formula & symmetry & functional & mixing energy relative to SnGe2Se6 and SnSi2Se6 in the C2/c structure [meV/atom] \\
\hline
Sn2SiGe3Se12 & P1 & DFT-HSE06 & -0.347 \\